Computed values

Crystal & Symmetry & System & Functional & Remark & Result \\
\hline
magnesium nickel oxide (Mg3NiO4) & I4/mmm & - & r2SCAN+U & - & bulk modulus B 175 GPa \\
rhodium tin sulfide (RhSnS) & P2_1/c & - & Boltzmann equation in r2SCAN & - & fraction of the phonon thermal conductivity carried by interband tunneling at 300 K (r2SCAN BTE) 0.62 %; κL,max/κL,min at 300 K (r2SCAN, BTE) 1.09; r2SCAN BTE phonon thermal conductivity κph in the direction of poorest heat conduction at 300 K 13.61 W/m·K; average phonon broadening relative to mode frequency at 300 K from the BTE with the r2SCAN functional 0.66 %; lattice thermal conductivity (κxx + κyy + κzz)/3 at 300 K in r2SCAN 14.1 W/m·K \\
Zr-Ir-In compound Zr2Ir2In & P4/mbm & - & r²SCAN & - & ρ_calc 11.94 g/cm^3; energy relative to competing phases 13 meV atom⁻¹; cohesive energy 6.41 eV per atom; D(EF) 0.51 per eV per atom \\
calcium palladium germanide (Ca2Pd2Ge) & Fdd2 & (1 0 1)-oriented surface & r²SCAN & - & surface energy γ 1.01 J/m2 \\
calcium zinc phosphide (CaZn2P2) & P-3m1 & - & r2SCAN+rVV10 & - & formation energy -0.84 eV per atom \\
scandium gallium oxide (ScGaO3) & C2/m & - & HSEsol & - & atomic volume 11.5 Å³ per atom \\
ilmenite-type potassium metaantimonate & - & - & DD-r2SCANH with spin-orbit coupling & - & smallest vertical gap relative to the band gap Eg, both from DD-r2SCANH 0.18 eV \\
strontium titanium oxide (Sr2Ti3O8) & C2/m & - & G0W0 from r2SCAN & - & G0W0 Fermi surface complexity factor for electrons 3.3; smallest principal electron effective mass (G₀W₀) 1.41 m0; G0W0 electron effective mass along the heaviest direction 11.1 m0; assured electron complexity factor (G0W0) 1.8; assured conduction-band density of states effective mass in the G0W0 approximation 3.25 m0 \\
barium zinc oxide (Ba4ZnO) & Cmcm & - & r²SCAN & - & atomic volume 45.1 Å³ per atom \\
sodium copper iron oxide (Na3Cu2FeO6) & C2/m & - & r2SCAN+U & - & theoretical Kane energy parameter of the lowest vertical band-to-band transition 0.01 eV; theoretical blueshift of the optical absorption onset from the electronic band gap 0.75 eV; Δn at 589 nm 0.500; optical constant n at 589 nm 3.01 \\
Al2 C1 S1 & R-3m & - & r²SCAN & - & 1/α at 30.4 nm (TDDFT) 135.1 nm; 1/α at 58.4 nm (TDDFT) 24.4 nm; reflectivity at 30.4 nm (TDDFT) 0.30 %; reflectivity at 58.4 nm (TDDFT) 10.1 % \\
Bi4 O4 Se3 & Cm & - & HSE & - & theoretical E_gap 1.24 eV \\
TiSi2O6 & P42/mnm & - & TASK & - & TASK-calculated energy separation between the lowest direct gap and the fundamental gap 0.00 eV \\
Ba4In2Te2Se5 & P4/mbm & - & r²SCAN & - & formation energy -1.72 eV per atom \\
Bi1 O8 P2 Y1 & I-4m2 & - & r²SCAN & - & BTE-calculated LTC along the a axis at 300 K using r2SCAN 6.03 W/m·K; lattice thermal cond. κ_latt ∥ b (T = 300 K, r2SCAN, Boltzmann eq.) 6.03 W/m·K; lattice thermal conductivity κL in the c direction at 300 K from the phonon BTE with the r2SCAN functional 9.29 W/m·K; Λ50 at 300 K (phonon BTE, r2SCAN) 34.4 nm; isotopically pure average lattice thermal conductivity at 300 K (r2SCAN, BTE) 7.12 W/m·K; 4ph scattering rate Γ_4ph normalised by the total rate for heat-carrying modes at 300 K (BTE with r2SCAN force constants) 7.2 % \\
zirconium oxide (Zr3O) & R-3c & - & GGA-PBEsol & - & bulk modulus B 143 GPa \\
InVO4 (indium vanadate) & Cmcm & - & r²SCAN & - & shear modulus G 45 GPa; Young's modulus E 115 GPa \\
calcium palladium arsenide (Ca2Pd4As3) & I-4m2 & (1 1 6)-oriented surface & r²SCAN & - & surface energy γ 0.93 J/m2 \\
copper magnesium manganese oxide (CuMg30MnO32) & P4/mmm & - & r2SCAN+U & - & bulk modulus B 167 GPa \\
Al2(SeO4)3 (aluminum selenate) & R-3 & - & r²SCAN & - & high-frequency dielectric constant ε∞ (r2SCAN) 2.75 \\
Pr6Ni2N & P21/c & - & r²SCAN & 4f levels left out & theoretical E_gap 0.00 eV \\
Ca2AlTiO5 & Ima2 & double counting: following, kelvin: 600 & r2SCAN+DMFT at 600 K, paramagnetic & - & maximum single-axis long-lived local moment of the paramagnetic phase from DMFT 0.93 μB \\
HfTe4 & P4/mcc & (110) surface & r²SCAN & - & work function φ 4.54 eV \\
iron platinum oxide (FePtO4) & Cmmm & - & r2SCAN+U, with independent particles & - & extinction coefficient κ of the film at a wavelength of 365 nm 1.24; refractive index n of the film at 365 nm 2.68 \\